Calculated properties

Sn₂SSe, 2D slab, +0.75% in-plane biaxial strain | WC | valence band maximum below the vacuum level 4.4 eV
AgF (silver monofluoride), 2D slab, -1% in-plane biaxial strain | LAK | valence band maximum below the vacuum level 5.2 eV
InSiTe3, sheet | LDA | valence band maximum below the vacuum level 5.4 eV
Ge₂Bi₂Te₅, 2D slab | PBEsol | valence band maximum below the vacuum level 5.0 eV
Hf₄Se₃Te₅, 2D slab, +1.5% in-plane biaxial strain | PBEsol | valence band maximum below the vacuum level 4.8 eV
Ge₂SeTe, 2D slab, +1.5% in-plane biaxial strain | LDA (remark: doubtful) | valence band maximum below the vacuum level 4.6 eV
GaIn₃Te₄, 2D slab, uniaxially strained by -0.75% along a shortest lattice vector | rSCAN (remark: doubtful) | valence band maximum below the vacuum level 5.7 eV
AlB₃N₂P₂, 2D slab | r²SCAN (remark: doubtful) | valence band maximum below the vacuum level 5.5 eV
Al2Si2P3Br3, sheet | mTASK (remark: doubtful) | valence band maximum below the vacuum level 6.5 eV
Cd₂SSe, 2D slab | LDA (remark: doubtful) | valence band maximum below the vacuum level 5.0 eV
Mo₂S₂SeTe, 2D slab, +2.4% in-plane biaxial strain | MGGAC (remark: doubtful) | valence band maximum below the vacuum level 6.1 eV
TiCl₃ (titanium(III) chloride), 2D slab | r²SCAN | valence band maximum below the vacuum level 5.7 eV
Sn2GeSe6, sheet, -1% biaxial strain in its plane | PBEsol | valence band maximum below the vacuum level 5.7 eV
CdBr₂ (cadmium(II) bromide), 2D slab, at the lattice parameters of CdCl₂ | PBEsol | valence band maximum below the vacuum level 6.9 eV
In₂Si₂P₃Br₃, 2D slab | N12-SX (remark: doubtful) | valence band maximum below the vacuum level 6.2 eV
NpSO₅, 2D slab | HISS | valence band maximum below the vacuum level 9.0 eV